Computed values

We ran r²SCAN+SOC on C-site N (site 2 of 3) in NbSi<sub>4</sub>C<sub>5</sub> (I-4m2) (on 1 of 25 sublattice sites) (remark: doubtful: it includes the strain energy of another functional's geometry) and found that its substitution energy is -0.9 eV.
When Ca<sub>2</sub>AlGa<sub>7</sub> (C222) is calculated with DFT-LDA, the density of states within about 0.4 eV of the Fermi level is 0.256 states/eV per atom.
When a neutral Sb vacancy in PdCu4Sb (F-43m) (24-atom cell, from the pure elements) is calculated with r2SCAN meta-GGA, the formation energy is 2.0 eV.
We ran r2SCAN meta-GGA on Fe-site Ni in FeAlGe (P4<sub>2</sub>/mmc) (on 1 of 8 sublattice sites) and found that its lattice constant a is 4.041 Å, its lattice constant c is 5.319 Å, its mean distance from the doped site to its 10 nearest neighbours is 2.482 Å and its change in volume per atom is 0.444 %.